Compound & Space group & Case & Theory & Result & experiment \\
\hline
(SF3)(AsF6) & P63, no. 173 & - & PBE+D3 & ρ 2.61 g/cm³ & - \\
LiUF6 & R-3, no. 148 & - & r2SCAN+rVV10 & ρ 5.62 g/cm³; formation energy ΔE_cp relative to the most competing phases -65 meV per atom; E_coh 5.32 eV atom⁻¹ & - \\
K3U4O12 & P4mm, no. 99 & - & r2SCAN+U & ρ 6.71 g/cm³; formation energy ΔE_cp relative to the most competing phases 30 meV per atom & - \\
Hg3TeI4 & R3c & - & DFT-r2SCAN & ρ 5.71 g/cm³; formation energy ΔE_cp relative to the most competing phases 77 meV per atom; E_coh 1.35 eV atom⁻¹ & Hg3TeI4 (cubic, F-43m): density = 7.03 g/cm³ (experimental; cell contents Hg2.48Te0.8I3.20) \\
KMnSbO4 & P4/nmm, no. 129 & - & r2SCAN+U & ρ 4.81 g/cm³; formation energy ΔE_cp relative to the most competing phases 84 meV per atom & - \\
LiV4O5 & I4/m, no. 87 & - & r2SCAN+U & ρ 5.08 g/cm³; formation energy ΔE_cp relative to the most competing phases 0 meV per atom; D(E_F) 0.40 per eV per atom & - \\
Dy2CuO4 & Cmce & - & DFT-PBEsol & ρ 8.78 g/cm³; D(E_F) 0.13 per eV per atom & - \\
Pb7Th3Si6O25 & P1, no. 1 & - & DFT-r2SCAN & ρ 7.41 g/cm³; formation energy ΔE_cp relative to the most competing phases 31 meV per atom; E_coh 6.02 eV atom⁻¹ & - \\
CsNaCaSiO4 & I-4 & - & DFT-r2SCAN & ρ 3.69 g/cm³; E_coh 5.12 eV atom⁻¹ & - \\
Pt2TiO6 & P42/mnm & no spin & r2SCAN+U & ρ 9.16 g/cm³ & - \\
Co3InC & Pm-3m, no. 221 & - & DFT-PBE & ρ 8.96 g/cm³; formation energy ΔE_cp relative to the most competing phases 19 meV per atom; E_coh 5.03 eV atom⁻¹; D(E_F) 0.41 per eV per atom & - \\
NaNbO3 & Pnma, no. 62 & - & DFT-PBE & ρ 4.50 g/cm³; formation energy ΔE_cp relative to the most competing phases 22 meV per atom; E_coh 5.98 eV atom⁻¹ & NaNbO3 (Pbcm): density = 4.57 g/cm³ (theoretical (X-ray) density) \\
Mn4Co4N & I4/mmm, no. 139 & - & DFT-r2SCAN & ρ 7.73 g/cm³; E_coh 4.23 eV atom⁻¹; D(E_F) 0.54 per eV per atom & - \\
Li3Ni4Al3O10 & Pm & - & r2SCAN+U & ρ 4.75 g/cm³; formation energy ΔE_cp relative to the most competing phases 45 meV per atom & - \\
MgTeO4 & P2/c, no. 13 & - & DFT-r2SCAN & ρ 5.43 g/cm³; E_coh 4.33 eV atom⁻¹ & - \\
ordered ZrGe0.5Si0.5 & P21/m, no. 11 & - & DFT-PBE & ρ 6.40 g/cm³; formation energy ΔE_cp relative to the most competing phases 0 meV per atom; E_coh 6.05 eV atom⁻¹; D(E_F) 0.22 per eV per atom & - \\